First-principles data

At the rev-vdW-DF2 level, detachment of acac from SiH3 in SiH3OC(CH3)(CHC(CH3)(O))* on Mo(110), with both fragments remaining adsorbed (acac: acetylacetonate) (remark: not checked against measurements; a lower, chelated state may have been missed) shows a reaction energy with each species adsorbed separately of -0.66 eV.

According to optB88-vdW//rev-vdW-DF2, the reaction cyclo[CH(CH(CH3)2)CH2CH2CH(CH3)CH2CH2]* → cyclo[C(CH(CH3)2)CH2CH2CH(CH3)CH2CH2]* + H* on Ru(0001) (remark: not checked against measurements) has a reaction energy with each species adsorbed separately of 0.36 eV.